Simulation summary

crystal	space group	case	functional	remark	result
shorted capacitor of tetragonal (P42/nmc) ZrO2 (100) between RuAl(110) electrodes	-	8 cation planes thick, clamped to the polar phase's lattice, pseudocubic indices, fourfold axis in the plane along the polar phase's long axis, CsCl-type RuAl strained to fit the film, abrupt single-domain model, at the narrower of its two interfaces	r2SCAN+rVV10	not checked against measurements	film–electrode spacing, measured from the outermost cations to the first electrode plane 2.53 Å; intralayer buckling of the electrode's 1st layer 0.57 Å; QTAIM charge per unit area on the closer half of the electrode 2.71 e/nm²; average net Bader charge of the outermost O in the film -1.42 e; signed distance from the film's outermost cation plane to its outermost oxygen atom (outward positive) 1.25 Å
single titanium atom on the (0001) face of magnesium	-	-	r2SCAN+rVV10	this method missed its lab check on metal adatoms	energy of adsorption from the free atom (negative for stable adsorption) -2.122 eV
copper dialuminide	#140	suspended (100)-oriented film, 0.8 nm in thickness,, [010] transport at 300 K, 8-atomic-layer slab with two Al-terminated surfaces, each cleaved 1.09 Å above the underlying Al layer, top side carrying an ordered O adlayer of 3.5 × 10¹⁴ atoms/cm²	r²SCAN	not checked against measurements; partly reconstructed from the ideal cut	ballistic electrical conductance per unit width with a rigid -0.2 eV shift of the Fermi level 5.75 G₀/nm; ballistic electrical conductance per unit width with a rigid -0.1 eV shift of the Fermi level 5.47 G₀/nm; ballistic electrical conductance per unit width with a rigid +0.1 eV shift of the Fermi level 5.86 G₀/nm; ballistic electrical conductance per unit width with a rigid +0.2 eV shift of the Fermi level 5.83 G₀/nm
4H-silicon carbide	-	Mg_Si–Cᵢ complex, 4H polytype, charge -2, on the Si site with 4 C at 1.88 to 1.89 Å and the C site with 4 Si at 1.88 to 1.90 Å, atom: Mg with 5 C at 2.06 to 2.18 Å, part of the defect	PBEsol ΔSCF on r2SCAN geometries	such values missed their lab check, which had only other elements; the frozen core may make Mg's shifts 10 to 20% too large	Mg 2p BE shift referenced to the magnesium-on-silicon defect with charge -2 0.47 eV
NO adsorbed on Ir(111) precovered with 1.9 hfac per nm²	-	1.61 nm² cell, hfac: hexafluoroacetylacetonate	r2SCAN+rVV10//rev-vdW-DF2	the same calculation in rev-vdW-DF2 missed its lab check on clean surfaces; the clean surface's cell may differ in width	ΔE_ads relative to the clean surface (positive = weaker adsorption) 0.13 eV
reaction HCOOH* → HCO* + OH* on Mo(110) precovered with 2.3 (EtCp) per nm²	-	in-plane cell area 1.75 nm²	r2SCAN+rVV10//rev-vdW-DF2	the same calculation in rev-vdW-DF2 missed its lab check on clean surfaces' barriers; any barrier to entering the layer is left out	ETS − E(gas-phase reactant) -1.49 eV
a-HfO₂ functionalized with OH at 6.7 groups/nm²	-	N atom (in C9H17N2Zr; bonded to 2 C and Zr) of the adsorbed product of the step O-H* + ZrCp(NMe2)3 → O-Zr(C5H5)(NMe2)2* + HNMe2, adsorption density 0.84 nm⁻²	r2SCAN+rVV10	one small patch, and a learned potential made the glass; the product may have lower forms	N-C bond distance 1.45 Å; N-Zr bond distance 2.10 Å; Δz above the uppermost heavy atom of the adsorbate-free surface 2.0 Å
h-boron nitride	-	B_N–Mg_B complex, at the measured lattice, charge 0, spin 1/2, about C1 symmetry, nucleus: Mg with 3 N at 1.92 to 2.15 Å, part of the defect, 2.28 Å from the atom with the most spin	DD-PBE0 on HSE06 geometries	the isotropic part lacks core polarization	²⁵Mg isotropic hyperfine coupling constant -18.4 MHz; anisotropic ²⁵Mg hyperfine coupling constant b (A∥ = a + 2b) -1.85 MHz
Ru(MeCp)2 adsorbed on Ru(0001) precovered with 7.5 NH per nm²	-	1.59 nm² cell	rev-vdW-DF2	the layer has a lower arrangement that the search missed	r_max(Ru–C), adsorbate-internal bonds 2.21 Å; r_max(C–C), adsorbate-internal bonds 1.50 Å
rhombohedral BTO	#160	Siᵢ center	r²SCAN	-	nearest-neighbour Si–O distance, charge state +4 1.68 Å; nearest-neighbour Si–O distance, charge state +2 1.62 Å
reaction Al(dmap)I2* → AlI2* + dmap* on Al/Cu-terminated η2-CuAl(001) (axes b < c < a)	-	dmap: 1-dimethylamino-2-propoxide	optB88-vdW//rev-vdW-DF2	the same calculation in rev-vdW-DF2 missed its lab check	reaction barrier measured from the adsorbed reactant 0.81 eV; ETS − E(gas-phase reactant) -1.76 eV
bare Rh(111)	-	C atom (in C5H4; bonded to H and 2 C, and to Rh of the surface; one of 4 alike) of the adsorbed product of the step C5H5* → C5H4* + H* (earlier: Cp is adsorbed alone), coverage 1.01 per nm²	RPBE ΔSCF on r2SCAN+rVV10 geometries	its lab check passed, but had no case like this; the product may have lower forms	C 1s core-level binding energy (CLBE, Fermi-level reference, aligned to one measured peak) 283.79 eV
bare Cu(100)	-	ordered monolayer of the sulfonic acid C4H10O3S (R-SO3H → RSO3* + ½ H2, R = butyl), 4.51 molecules per nm², 2 per cell	rev-vdW-DF2	not checked against measurements	energy change per molecule on reaction of the gas with the uncoated surface (negative if energy is released) -1.61 eV; grafting energy per unit area from the vapour onto the ungrafted surface (negative = favourable) -7.2 eV/nm²; substrate workfunction (WF) before SAM deposition 4.81 eV
Al₃Ni	#62	one added atom of aluminum, on a Ni site, having kicked out the Ni atom	r²SCAN	-	ΔV_rel, 192-site supercell 20.2 Å³; nearest defect atom–Ni distance 2.42 Å
clean AlAs (110) facet	-	neutral Si atom on As's site, A = 1.36 nm² per surface cell	r2SCAN+rVV10	includes a rearrangement of the surface	mean distance from Si in the second atomic layer to its bonded host neighbours 2.44 Å
amorphous TiSi2O6	-	reaction Si-O + NH3 → Si-NH2 + H-O of one molecule with one Si-O bond, at one 1.63 Å bond picked as typical, with the attacked Si bonded to 4 O, and the leaving O to 2 Si at an angle of 126° to the bond	transition-state theory on r2SCAN+rVV10	not checked against measurements; a learned potential made the glass; other bonds change too; may be several orders of magnitude too high; the search is unsure in glasses with a metal; includes the molecule's move from another atom, where it may react more easily; no tunnelling or back reaction	log10 of the reaction rate constant k in s⁻¹ at 25 °C, starting from the molecular precursor state beside the bond -25.3